r2SCAN+rVV10 gives Ni₂SeTeY₇ (No. 44) (remark: doubtful: it includes the strain energy of another functional's geometry) an enthalpy of formation of -0.83 eV/atom. HSE06 hybrid DFT predicts that NbRu₃Ti₂ (No. 123) has an enthalpy of formation of -0.79 eV/atom. DFT (PBEsol) predicts that Fe₂Mn₂Ni (No. 8) has a cell volume per atom of 10.2 Å3/atom. r2SCAN+D3(BJ)+SOC predicts that a sheet of GeSeTe (No. 12) (1-layer slab) has an enthalpy of formation of -0.02 eV/atom. GAM predicts that a neutral O interstitial in Sr2FeAs2O6 (C2/m) (33-atom cell) has a computed widest gap in the density of states around E_F of 1.451 eV and a computed highest occupied to lowest unoccupied eigenvalue gap of 0.156 eV. DFT-LDA gives the (110) surface of TaMo2 (P4/mmm) (6.7 Å film) a vacuum work function of 4.90 eV. DFT (PBEsol) predicts that Ge₂RuSc₆ (No. 189) has a cell volume per atom of 19.8 Å3/atom. DFT-LDA predicts that the (100) facet of As₂Te₂TiZr (No. 44) (3.6 Å thick) (remark: doubtful: it includes the strain energy of another functional's geometry) has a surface energy σ of 1.00 J/m^2.